Computed values

According to LDA, TiAu₂Zn₂ (No. 63) (remark: doubtful: it includes the strain energy of another functional's geometry) has a formation energy of -0.3 eV per atom.

According to MS-B86bl, Na₅H₄F (No. 12) (remark: doubtful: it includes the strain energy of another functional's geometry) has a formation energy of -0.7 eV per atom.

At the AM05 level, Y₂Sc₃ (No. 139) (remark: doubtful: it includes the strain energy of another functional's geometry) shows a formation energy of 0.1 eV per atom.

According to PET-MAD-S 1.6 (machine-learned potential), K₂TeI₃Br (No. 42) has a formation energy of -1.2 eV per atom.

According to SCAN+rVV10, Ag₅Al (No. 164) (remark: doubtful: it includes the strain energy of another functional's geometry) has a formation energy of 0.0 eV per atom.

At the SevenNet-l3i5 (machine-learned potential) level, Ag₄Au₄Sn (No. 44) shows a formation energy of -0.1 eV per atom.

At the GGA-PBEsol level, Y₂Ni₄GeAs₃ (No. 115) shows a formation energy of -0.9 eV per atom.

At the LDA level, Hg₂ZnCdS₄ (No. 8) (remark: doubtful: it includes the strain energy of another functional's geometry) shows a formation energy of -0.5 eV per atom.